According to ωB97M-V/SMD//B3LYP-D4, intermediate 1 in the scission of the Ge-O bond of GeO2 (cluster model Ge(OH)3-OGe(OH)3) by HF in an aqueous medium (2 further explicit waters, etchant at 1 mol/L, associative path; at this point: adduct) has a Ge-O Wiberg bond order (bond to the leaving group) of 0.58, an intrinsic atomic orbital charge on the central Ge of 1.77 e, an intrinsic atomic orbital charge on the leaving O of -0.96 e and a Ge-F Wiberg bond order (new bond) of 0.47.